With r²SCAN+U, we obtain for hexagonal tungsten bronze FeF$_{3}$ a total magnetic moment per atom of 0.00 μB/atom. Calculations on the nickel boride Ni$_{7}$B [P4/mbm] with DFT (r2SCAN) yield an E$_{form}$ of -0.08 eV/atom.